r2SCAN predicts that Cs₂CuAuI₆ (I4/mmm) has a formation energy of -0.84 eV per atom. rev-vdW-DF2 predicts that IrTeI (P4₂/mmc) has a formation energy of -0.10 eV per atom. r2SCAN+rVV10 gives Hf5Sn2Se12 (C2/m) a formation energy of -1.25 eV per atom. r2SCAN+rVV10 gives RbAuSe2 (P2/m) a formation energy of -0.64 eV per atom. r2SCAN gives Zr₂CoGe₂ (C2/m) a formation energy of -0.75 eV per atom. r2SCAN predicts that Cu₃Ge₄ReO₁₂ (R3̄) has a formation energy of -1.28 eV per atom. HSE06 gives LuAc₂ScO₆ (C2/m) a formation energy of -3.47 eV per atom. PBE predicts that ErRh₂Si (Cmcm) (nonmagnetic calculation) has a formation energy of -1.02 eV per atom.